Simulation summary

crystal; system; method; shortest bond length from Cr to F [Å]; longest bond length from Cr to F [Å]; bond length from Cr to oxo [Å]
aqueous-phase [CrOF5]−; singlet octahedral complex; B3LYP-D4/C-PCM with no outer waters; 1.787; 1.897; 1.551